Computed values

crystal, symmetry, system, theory, remark, result
the aqueous cleavage of the Si-O bond of SiF3-OSiH3 (a cluster model of SiO2) by F⁻ with NH4⁺, -, "3 further explicit waters, etchant at 1 mol/L, its parts already together, associative path", ωB97M-V/C-PCM//B3LYP-D4, this method missed its lab check; the change with temperature is unreliable, "log₁₀(k_TST/s⁻¹) per bond (80 °C, [preassociated etchant] = 1 M) 6.3"
gas-phase reaction [Sn(OH)2]2 → 2 Sn(OH)2, -, -, a collision-limit estimate on ωB97M-V//PBE0-D3(BJ), not checked against measurements, "log10(k∞,max/s⁻¹) at 200 °C 1.2; log10(k∞,max/s⁻¹) at 300 °C 4.2; log10(k∞,max/s⁻¹) at 400 °C 6.3"
gas-phase reaction CoCp(CO) + SiF(OH)(OSiH3)2 → CoH(OSiF(OSiH3)2)Cp(CO), -, second reactant: a molecular model of a silanol beside a fluoride; surface modeled: silica, PBE0-D3(BJ)//ωB97X-D3(BJ), "not checked against measurements; a species has a lower, rearranged form", reaction enthalpy ΔH_r (298 K) 19.7 kJ/mol
amorphous SiBCN with 8% H (modelled as Si28B24N54C8H10), -, "reaction B-C + HF → B-F + H-C of one molecule with one B-C bond, at one 1.78 Å bond picked as typical, with the attacked B bonded to 3 N and 1 C, and the leaving C to 3 B and 1 Si at angles of 81°, 94° and 122° to the bond", rev-vdW-DF2 on r2SCAN+rVV10 geometries, the same calculation in r2SCAN+rVV10 missed its lab check on reaction energies; the glass is a bond-switching model; this glass's gap and easiest reactions may be those of defects; the molecule splits at another bond first, overall reaction energy from the free gas molecule and guest-free glass to the product (negative if downhill) 0.07 eV
Al3Zr, I4/mmm, "Ni on Al's site, the 4e Al site, D023 structure", RPBE, not checked against measurements, "defect formation energy relative to the lowest-energy Ni site at the Al-rich limit where a native defect becomes spontaneous 1.13 eV; defect formation energy relative to the lowest-energy Ni site at the Zr-rich limit where a native defect becomes spontaneous 0.37 eV; formation energy above that of the most favorable Ni site, for chemical potentials at the middle of their allowed range 0.37 eV"
clean GaP(001)-2×4 with mixed dimers, -, "reaction SiH4(g) → SiH3* + H* (dissociative adsorption; SiH3 goes to the P atom and H to the Ga atom) at the two atoms of one dimer (bare Ga and bare P), 2.36 nm² cell", transition-state theory on HSE06-D3(BJ)//r2SCAN+rVV10, r2SCAN+rVV10 missed its lab check on barriers, "log10 of the number of barrier crossings per second per free site from the gas at 1 Torr, 400 °C 0.4; log10 of the number of barrier crossings per second per free site from the gas at 1 Torr, 550 °C 0.9; log10 of the number of barrier crossings per second per free site from the gas at 1 Torr, 700 °C 1.3; log10 k_ads→TS (k in s⁻¹) at 400 °C 7.5; log10 k_ads→TS (k in s⁻¹) at 550 °C 8.3; log10 k_ads→TS (k in s⁻¹) at 700 °C 8.8"
gaseous FeCp(NH2), -, name: amido(cyclopentadienyl)iron, ωB97M-V//ωB97X-D3(BJ), not checked against measurements, VEA 0.43 eV; adiabatic electron affinity 0.57 eV; vertical electron detachment energy of the anion 0.71 eV
wurtzite-structure GaN with 4.17% of its cation sites occupied by Y, -, "stress-free, one Ga46Y2N48 SQS, homogeneous ferroelectric reversal along the path through the layered-hexagonal nonpolar reference", DFT-PBEsol, not checked against measurements, "barrier height for polarization switching 431.1 meV per formula unit; relative energy of the reversed state (initial state = 0, dopants not redistributed) 0.0 meV per formula unit"
indium adatom on graphene, -, -, transition-state theory on r2SCAN+rVV10, "this method missed its lab check on barriers; the prefactor is assumed, and may be tenfold off; only a scale, as the barrier is under 3 kT", k_hop per path along the easiest direction (T = 100 °C) 5.7e+11 s⁻¹; k_hop per path along the easiest direction (T = 250 °C) 1.7e+12 s⁻¹; k_hop per path along the easiest direction (T = 400 °C) 3.3e+12 s⁻¹
amorphous SiO2 presenting 1.4 free OH per nm², -, "reaction Si* + HfCl4(g) → [1 Hf in Si's place]* + SiCl4(g) at a top Si atom (originally bonded to 4 O), 1.45 nm² supercell", ωB97M-V//r2SCAN+rVV10, "not checked against measurements; one patch of a glass that a learned potential made; the site is in a strained three-membered ring; the surface is metastable, as it has a lower form", conversion reaction energy 0.82 eV
clean (110) surface of tungsten, -, "reaction Ti(NMe2)4 → Ti(NMe2)3* + NMe2* (Ti(NMe2)4 = tetrakis(dimethylamido)titanium), surface cell area 1.13 nm²", r2SCAN+rVV10, not checked against measurements, ΔE_rxn (separated reactants → adsorbed products) -3.52 eV
gas-phase reaction CoCp(CO)2 + Si(NH2)4 → Co(NH2)(CO)2 + Si(NH2)3(cyclo[CHCHCHCHCH]), -, second reactant: a molecular model of an amino group; surface modeled: silicon nitride, PBE0-D3(BJ)//ωB97X-D3(BJ), "not checked against measurements; the saddle lies below the separated products; another of the model's groups binds in the highest saddle, which may lie too low", activation enthalpy at 298 K relative to the separated reactants on the triplet surface 147.1 kJ/mol